Calculated properties

Calculations on ScHf (11-22) (#187) with r2SCAN yield a γ<sub>surf</sub> of 1.73 J/m².
With r2SCAN, we obtain for Al<sub>31</sub>WO<sub>48</sub> (#146) a K<sub>0</sub> of 254 GPa.
Calculations on Ba<sub>4</sub>Te<sub>3</sub> (211) (#220) with r2SCAN yield a DFT-r2SCAN adsorption energy of atomic hydrogen of -0.989 eV, a *CO adsorption energy ΔE from r2SCAN of -2.09 eV and a r2SCAN adsorption energy of H relative to that of CO of 1.10 eV.
With r2SCAN, we obtain for a neutral N vacancy (VN) in strontium azide (#70) (in the nitrogen-rich limit) a formation enthalpy of 0.68 eV.
Calculations on TiAu<sub>2</sub> (#139) (without spin polarization) with r2SCAN yield a shear modulus G of 38.6 GPa and a Young's modulus of 108 GPa.
Calculations on K<sub>2</sub>Dy<sub>4</sub>Cu<sub>4</sub>Se<sub>9</sub> (101) (#12) with r2SCAN yield a γ<sub>surf</sub> of 0.49 J/m².
Calculations on a Ni substitutional on Si (NiSi) in Ag<sub>2</sub>CdSiTeS<sub>3</sub> (#8) with r²SCAN, against HSE06's band edges yield an acceptor level above the VBM of 0.41 eV, a deepest defect transition level, from the nearer of the VBM and CBM of 0.41 eV, a photon energy ħω_max at the maximum of the defect emission band of 0.97 eV and a classical barrier for nonradiative carrier capture of 2.01 eV.
With the study of adsorption in HSE06+D4 (starting from r²SCAN's structures), we obtain for Ca<sub>4</sub>CoO<sub>6</sub> (11-20) (#167) an adsorption energy ΔE_H calculated with HSE06+D4 of -2.08 eV.